Calculated properties

Ti6RuBi (No. 200) (pressure: 6 GPa) was studied in HSE06, where its D(E) averaged from about 0.2 eV below to about 0.2 eV above E_F equals 0.611 states/eV per atom.

Within r2SCAN, FeCuSe3 (No. 148) is found to have a D(E) averaged from about 0.2 eV below to about 0.2 eV above E_F of 0.680 states/eV per atom and a largest atomic spin magnetic moment of 1.890 μB.

Within r²SCAN+SOC, Ti5IrGa2 (No. 139) is found to have a D(E) averaged from about 0.2 eV below to about 0.2 eV above E_F of 0.624 states/eV per atom.

Within r2SCAN, Ba2AgAuIn (No. 44) (uniaxial [010] strain of +1.2%) is found to have a D(E) averaged from about 0.2 eV below to about 0.2 eV above E_F of 0.653 states/eV per atom, a strain energy per atom of 0.441 meV per atom and a σ (uniaxial, tension positive) of 0.437 GPa.

Within vdW-DF3-opt1, Ru9Ni (P-6m2) (-1.2% biaxial strain in the (0001) plane) is found to have a D(E) averaged from about 0.2 eV below to about 0.2 eV above E_F of 0.901 states/eV per atom.

ZrTe (Fm-3m) was studied in r2SCAN, where its D(E) averaged from about 0.2 eV below to about 0.2 eV above E_F equals 1.016 states/eV per atom, its average v_F equals 5.923 10⁵ m/s, its arithmetic mean of the Voigt and Reuss shear moduli equals 29.02 GPa, its Young's modulus (Voigt–Reuss–Hill average) equals 78.70 GPa, its structural energy difference relative to the P-6m2 form equals 429.7 meV per atom and its Poisson's ratio ν_H in the Hill approximation equals 0.356.

Within r2SCAN, Fe2CoPtNi2 (No. 99) is found to have a D(E) averaged from about 0.2 eV below to about 0.2 eV above E_F of 0.778 states/eV per atom, a near-E_F spin polarization of -61.08 %, a largest atomic spin magnetic moment of 3.053 μB and a local orbital moment on the most magnetic species of 0.058 μB.

Within optB88-vdW, Ru2CoSi (No. 216) is found to have a D(E) averaged from about 0.2 eV below to about 0.2 eV above E_F of 1.444 states/eV per atom, an average v_F of 1.975 10⁵ m/s, a near-E_F spin polarization of -18.42 % and a largest atomic spin magnetic moment of 1.299 μB.

Within OFR2, Zr4PtSi4 (No. 12) is found to have a D(E) averaged from about 0.2 eV below to about 0.2 eV above E_F of 0.527 states/eV per atom.

Within r2SCAN, PdPtNi6 (No. 187) (spin-unpolarized) is found to have a D(E) averaged from about 0.2 eV below to about 0.2 eV above E_F of 2.841 states/eV per atom.

Within LDA, AuNi2In2 (No. 107) is found to have a D(E) averaged from about 0.2 eV below to about 0.2 eV above E_F of 0.877 states/eV per atom.

Ir7Zn (No. 225) was studied in HSE06 (remark: doubtful), where its D(E) averaged from about 0.2 eV below to about 0.2 eV above E_F equals 0.532 states/eV per atom.

Within SCAN+rVV10, Hf4Se (No. 221) is found to have a D(E) averaged from about 0.2 eV below to about 0.2 eV above E_F of 0.636 states/eV per atom.

ZrTa3 (Fm-3m) was studied in PBEsol, where its D(E) averaged from about 0.2 eV below to about 0.2 eV above E_F equals 1.552 states/eV per atom and its average v_F equals 4.749 10⁵ m/s.

Within TASK, TaSnPtS6 (P3m1) is found to have a D(E) averaged from about 0.2 eV below to about 0.2 eV above E_F of 0.210 states/eV per atom.

ScTiMn4 (No. 216) (ferromagnetic alignment) was studied in MS-PBEl, where its D(E) averaged from about 0.2 eV below to about 0.2 eV above E_F equals 0.736 states/eV per atom, its near-E_F spin polarization equals 33.87 % and its largest atomic spin magnetic moment equals 0.928 μB.